DFT results

clean TiN(100) surface, reaction [C6H5N]H* + WF6 → [C6H5N]WF5* + HF at a full inhibitor layer of aniline (bound by aniline → C6H6N* + ½ H2; 4.5 per nm²), less one molecule per cell,, at a gas pressure of 10 Pa, in a 1.78 nm² simulation cell
functional: transition-state theory on optB88-vdW//r²SCAN+rVV10
remark: not checked against measurements; from a constrained structure, not a true saddle; the adsorbed precursor is ionized, so this holds only at about one per cell; the top may be a constrained point on the way into the layer; with estimated vibrations
log10 of the net turnover frequency in s⁻¹ at 250 °C, neglecting competing reactions: 2.6
log10 of the net turnover frequency in s⁻¹ at 400 °C, neglecting competing reactions: 1.8
log10 of the net turnover frequency in s⁻¹ at 550 °C, neglecting competing reactions: 1.4

bare Ru(0001), C atom (in C5H7O2; bonded to O and 2 C, and to Ru of the surface) of the adsorbed product of the step Cu(acac)2 → Cu(acac)* + acac*, coverage 0.99 per nm²
functional: r²SCAN ΔSCF on r²SCAN+rVV10 geometries
remark: not checked against measurements; the product may have lower forms
C 1s CLS relative to C coordinated to 4 H in an isolated CH4 molecule, with the pre-adsorption surface work function added: 0.16 eV
carbon 1s chemical shift (initial-state part, relative to carbon bonded to 4 H in CH4 vapour, after adding the work function of the surface without adsorbates): 4.60 eV
screening contribution to the C 1s binding energy shift with respect to C bound to 4 H in gaseous CH4, with the work function of the adsorbate-free surface added: -4.44 eV

am-InGaZnO4, O atom (of a hydroxyl; neighbours Zn at 2.04 Å (which has 5 O), Ga at 2.17 Å (6 O), In at 2.32 Å (6 O); H at 0.986 Å; 0.99 Å from the defect) at interstitial H (charge +1; as a hydroxyl; nearest metals Zn at 2.2 Å, In at 2.6 Å, Ga at 2.7 Å, In at 2.8 Å and Ga at 2.9 Å)
functional: r²SCAN ΔSCF
remark: a learned potential made the glass; without the cell's charged background, about 0.2 eV higher per unit of positive charge
O 1s core-level binding energy shift relative to the O average in the defect-free film: 1.20 eV

Y silicate Y-O scission by H2O2(aq) (cluster model Y(OH)2(H2O)-OSi(OH)3, no O-O scission), 3 additional explicit waters, etchant concentration 1 mol/L, via initial coordination of the entering group to the metal
functional: ωB97M-V/SMD//B3LYP-D4
remark: this method missed its lab check; includes the metal's uptake of water; the metal may hold too few waters; forms with a further bridge, which can be much lower, were left out
electronic energy of the third intermediate relative to the separated reactants (with the bond whole and a new group other than water on the metal): -107.5 kJ/mol
ΔE_elec of TS4 (Y–O cleavage) vs. separated reactants: -84.5 kJ/mol
ΔEel(separated reactants → product complex): -100.5 kJ/mol

F-terminated m-HfO2(-111) (18.3 F nm⁻²), ligand transfer F* + AlCl(CH3)2 → Cl* + AlF(CH3)2, which hands Cl to a top Hf atom (originally bonded to 5 F and 3 O), 1.31 nm² supercell
functional: r²SCAN+rVV10
remark: the starting site has a lower form; the surface is metastable, as it has a lower form
Bader charge of the reacting F at the TS: -0.83 e
Bader charge of the reacting Al at the TS: 2.43 e
Bader charge of the reacting Cl at the TS: -0.67 e

a-SiO2 (1 OH per 6 Si, Si36O75H6 supercell), reaction Si-O + NH3 → Si-NH2 + H-O of one molecule with one Si-O bond, at one 1.62 Å bond picked for a low product, with the attacked Si bonded to 4 O, and the leaving O to 2 Si at an angle of 152° to the bond, at the transition state
functional: r²SCAN+rVV10
remark: the glass is a bond-switching model
partial charge of the attacked silicon from Bader analysis: 3.23 e
QTAIM charge of the leaving O atom: -1.56 e
QTAIM charge of the molecule's N atom: -1.51 e
QTAIM charge of the transferred H atom: 0.52 e

interstitial Cl in non-crystalline In-Zn oxide of metal ratio In:Zn = 5:1, where at net charge -1 it sits as a chloride ion forming 2.56 Å, 2.76 Å and 2.94 Å Cl–In bonds, electron chemical potential at the CBM, referred to (1/2)Cl2
functional: HSE06 (relaxed in HSE06)
remark: a learned potential made the glass; not checked against measurements; one site in one model
formation energy of the defect in the -1 charge state: -0.54 eV

the gas-phase dissociative ionization e⁻ + Ge(SiCl3)Cl3 → Ge(SiCl3)Cl2⁺ + Cl + 2 e⁻
functional: B2GP-PLYP-D3(BJ)//ωB97X-D3(BJ)
remark: not checked against measurements
thermodynamic threshold (T = 0 K): 11.53 eV

reaction AlH2(EtCp)* → AlH(EtCp)* + H* on Al/Co-terminated CoAl(110)
functional: harmonic transition-state theory on RPBE//rev-vdW-DF2
log10 of the rate constant of the forward reaction in s⁻¹ at 200 °C: 12.8
log10 of the rate constant of the forward reaction in s⁻¹ at 300 °C: 12.9
log10 of the rate constant of the forward reaction in s⁻¹ at 400 °C: 12.9
common logarithm of the rate constant of the back reaction in s⁻¹ per site, at 300 °C and unit coverages: 13.0
log10 of the reactive uptake coefficient per gas-surface collision at T = 300 °C: 0.0

bare (111)-oriented Cu, band of the C-H stretch of CH bonded to two C (4 modes per cell) at the reacting site after the step aniline → NHPh* + H* (aniline dissociates at a bond to H), 0.9 nm² surface cell
functional: rev-vdW-DF2
remark: such values missed their lab check in r2SCAN+rVV10; the product may have lower forms
ω_harm (intensity-weighted mean): 3088 1/cm

Mo(110) with one threefold-site O atom per two top-layer Mo atoms (2×1 periodicity), surface Mo atom (bonded to O and 10 Mo, and to N of the adsorbate; 1.2 Å below the adsorbate-free surface's top heavy atom) beside adsorbed atomic N, surface coverage 0.89 nm⁻²
functional: r²SCAN ΔSCF on r²SCAN+rVV10 geometries
Mo 3d5/2 core-level binding energy (CLBE, Fermi-level reference, aligned to one measured peak): 228.15 eV
Mo 3d5/2 binding energy shift relative to the substrate peak: 0.26 eV
Mo 3d5/2 initial-state shift vs. the substrate line: 0.42 eV
final-state contribution to the Mo 3d5/2 core-level shift relative to the substrate peak: -0.16 eV

diamond cubic silicon (#227), Li–Zn defect pair (Li_i–Zn_Si), spin-polarized, total moment 1 μB at charge state 0 and 0 μB at charge state -1
functional: hybrid DFT (HSE06)
generalized coordinate change ΔQ, charge states 0/-1: 1.31 amu^½ Å
maximum atomic displacement between charge states 0 and -1: 0.09 Å

(101) face of alpha-cristobalite SiO2 carrying 4.9 hydroxyls per square nanometre as single silanols, surface Si atom (bonded to 3 O, and to O of the adsorbate; 1.9 Å below the adsorbate-free surface's top heavy atom) beside reacted COF2 (turned into CHF2O2 (with OH from the slab, on Si)), surface coverage 0.61 nm⁻²
functional: r²SCAN+rVV10
remark: other products may be lower
shortest Si-O bond distance: 1.61 Å
max. Si-O bond distance: 1.62 Å
distance from surface Si to the bonded O atom of the adsorbate: 1.63 Å

SnO2:Ge (P42/mnm, 6.25% of the Sn sublattice, [Ge] = 1.7×10²¹ cm⁻³), periodically doped with neutral impurities, r2SCAN cell parameters from before doping, excluding SOC
functional: LAK on r²SCAN geometries
remark: not checked against measurements
folding-corrected conduction band slope dE/dk relative to the undoped band's, at the energy one electron per dopant would fill up to: 1
unfolded CB spectral weight at EF assuming 1 e⁻ per dopant: 98 %
Ge character of the conduction band at the Fermi level corresponding to one electron per dopant: 4.0 %
fraction of the conduction band on the replaced host atom prior to doping, at the filling level for one electron per dopant: 3.4 %

pair of neutral N and Cs atoms in vacuum, sign convention: + for a positive Cs end, state: lowest found
functional: scalar-relativistic r²SCAN
μ at 0.5 Å separation: 3.16 D
μ at 0.6 Å separation: 0.93 D
μ at 0.7 Å separation: -3.09 D
μ at 0.8 Å separation: -1.59 D
μ at 0.9 Å separation: -0.22 D
μ at 1 Å separation: 0.99 D

NH2/NH-terminated β-Si3N4(0001) with 6.0 NH2 nm⁻² and 6.0 NH nm⁻², C atom (in C2H6ClSi; bonded to 3 H and Si; one of 2 alike) of the adsorbed product of the step N-H* + SiMe3Cl → N-SiMe2Cl* + CH4, surface coverage 0.67 nm⁻²
functional: PBEsol ΔSCF on r²SCAN+rVV10 geometries
remark: its lab check passed, but had no case like this; the product may have lower forms
C 1s BE (vs. E_vac of the adsorbate-free surface, one-point calibration to experiment): 288.53 eV